H_i near the SiO₂/Si₀.₇₅Ge₀.₂₅(001) interface, Si₀.₇₅Ge₀.₂₅ strained to Si, host a-SiO₂, depth from interface 1: 5.6 Å, bonded neighbors: 1 O at q = +1, 1 Si at q = -1 | r2SCAN (remark: one site in one model; shallow levels aren't counted; its depth differs with its charge) | stable charge with the Fermi level at the VBM of Si0.75Ge0.25: 1 e | stable charge with the Fermi level at the CBM of Si0.75Ge0.25: -1 e